Calculated properties

Formula & Space group & System & Functional & Remark & Result \\
\hline
Hg$_3$AuCa & I4mm & - & DFT (PBEsol) & - & volume per atom 23.8 A^3/atom \\
CsSmSe$_2$ & R-3m & - & HISS & - & total magnetic moment per atom 1.25 μB/atom \\
Fe3Co2 & C2/c & - & DFT (r2SCAN) & doubtful: a missing or small moment may come from starting with too little spin, or none & formation enthalpy 0.59 eV atom⁻¹ \\
Rh$_2$SrBa$_3$O$_8$ & P-3m1 & - & DFT (PBEsol) & - & N(E) within ~0.4 eV of E$_F$ 0.413 states/eV per atom; spin polarisation of the electronic states near the Fermi level 11.67 %; maximum atom-resolved spin moment 0.379 Bohr magnetons \\
Ag$_2$ZnI$_4$ (silver tetraiodozincate) & Aem2 & - & GFN1-xTB (tight binding) & - & Debye temperature from elastic constants 116.3 K \\
Mn2Rh3Ge & P63/mmc & on the lattice of Mn2Co3Ge & DFT (PBEsol) & - & total magnetic moment per atom 1.15 μB/atom \\
Sn$_2$CoLa$_6$ & P-62m & +0.75% biaxial strain in the (0001) plane & hybrid DFT (HSE06) & - & calculated energy gap 0.00 eV \\
Co$_2$YAs$_2$ & I4/mmm & - & DFT (PBEsol) & - & volume per atom 15.3 A^3/atom \\